At the r²SCAN+rVV10 level, thiophene adsorbed on amorphous HfO2 with 6.7 OH per nm² (molecularly adsorbed at 0.84 per nm²) (remark: one small patch, and a learned potential made the glass) shows a d_min(S_ads-Hf_surf) of 3.23 Å.